First-principles data

1. CdAl4N4Te (R3m, No. 160): PET-OMAD-S (machine-learned potential) lowest zone-center optical phonon frequency (negative if imaginary) 32.78 1/cm
2. Mo3Cr (Immm, No. 71), under biaxial strain of -1% in the (001) plane: r²SCAN lowest zone-center optical phonon frequency (negative if imaginary) 148.9 1/cm
3. In2Al2As3Bi (Pmm2): r²SCAN lowest zone-center optical phonon frequency (negative if imaginary) 34.22 1/cm, lattice thermal conductivity (κ_xx + κ_yy + κ_zz)/3 at 300 K 9.942 W/(m K), mean κ_lat of the monoisotopic crystal at T = 300 K 9.952 W/(m K)
4. HfSeH2 (R3m, No. 160): PET-OMAD-S (machine-learned potential) lowest zone-center optical phonon frequency (negative if imaginary) 184.3 1/cm